DFT results

crystal & symmetry & method & superconducting transition temperature from isotropic Eliashberg theory [K] \\
\hline
NaBi₂ & Cmmm & isotropic Eliashberg theory in PBEsol & 3.2 \\